First-principles data

monoclinic AlRuBi2O6 (No. 12) was studied in DFT-PBEsol, where its density of states within about 0.2 eV of the Fermi level equals 0.335 states/eV per atom and its spin polarisation near the Fermi level equals -21.29 %.
Within DFT (LDA), Sb (Pm-3m) (at 6 GPa) (remark: doubtful) is found to have a density of states within about 0.2 eV of the Fermi level of 0.426 states/eV per atom.